Calculated properties

[B3LYP-D4/C-PCM] second transition state in the aqueous oxidation of the Si-Si bond of Si(OH)F-Si on an edge of a ten-atom cage cut from silicon and capped with H, as on a (100) face (a cluster model of silicon) by peracetic acid with HF, 3 further explicit waters, etchant at 1 mol/L, its parts already together, multistep oxidation; at this point: H transfer: silicon–silicon separation along the bond to the leaving group = 2.365 Å, absolute value of the imaginary frequency = 475 cm⁻¹
[B3LYP-D4/C-PCM] earliest first-order saddle point in the aqueous F⁻ cleavage of the Si-Si linkage of Si(OH)3-Si(SiH3)3, a cluster representing silicon, 3 further explicit waters, etchant at 1 mol/L, associative path; at this point: Si-F forms: silicon–silicon separation along the bond to the leaving group = 2.340 Å, absolute value of the imaginary frequency = 139 cm⁻¹, forming Si–F bond distance = 2.188 Å, angle between the forming bond and the leaving-group bond = 77 degrees
[B3LYP-D4/C-PCM] second transition state in the aqueous cleavage of the Si-Si bond of SiH2(NH2)-SiH3 (a cluster model of silicon-rich nitride) by HF2⁻, 3 further explicit waters, etchant at 1 mol/L, associative path; at this point: Si-F forms: silicon–silicon separation along the bond to the leaving group = 2.367 Å, absolute value of the imaginary frequency = 129 cm⁻¹, forming Si–F bond distance = 2.179 Å, angle between the forming bond and the leaving-group bond = 77 degrees
[B3LYP-D4/C-PCM] second transition state in the aqueous cleavage of the Si-Si bond of SiH(SiH3)2-SiH3 (a cluster model of silicon) by OH⁻, 4 further explicit waters, etchant at 1 mol/L, associative path; at this point: Si-Si breaks: silicon–silicon separation along the bond to the leaving group = 2.996 Å, absolute value of the imaginary frequency = 72 cm⁻¹
[B3LYP-D4/C-PCM] third intermediate in the aqueous cleavage of the Si-Si bond of SiF3-Si(SiH3)2GeH3 (a cluster model of SiGe) by HF2⁻, 3 further explicit waters, etchant at 1 mol/L, associative path; at this point: with the bond broken and a new group on the center: silicon–silicon separation along the bond to the leaving group = 4.646 Å
[B3LYP-D4/C-PCM] third intermediate in the aqueous cleavage of the Si-Si bond of SiF3-SiH2OH (a cluster model of silicon) by HF2⁻, 3 further explicit waters, etchant at 1 mol/L, associative path; at this point: with the bond broken and a new group on the center: silicon–silicon separation along the bond to the leaving group = 4.714 Å
[B3LYP-D4/C-PCM] first intermediate in the aqueous oxidation of the Si-Si bond of SiF3-SiH3 (a cluster model of silicon) by H2O2 with F⁻, 3 further explicit waters, etchant at 1 mol/L, its parts already together, multistep oxidation; at this point: adduct: silicon–silicon separation along the bond to the leaving group = 2.345 Å
[B3LYP-D4/C-PCM] second TS for breaking the Si-Si bond of SiF3-SiH(SiH3)2 (model cluster for silicon) by water in water, 3 further explicit waters, in pure water, associative path; at this point: Si-O forms: silicon–silicon separation along the bond to the leaving group = 2.348 Å, absolute value of the imaginary frequency = 65 cm⁻¹, forming Si–O bond distance = 2.584 Å, angle between the forming bond and the leaving-group bond = 81 degrees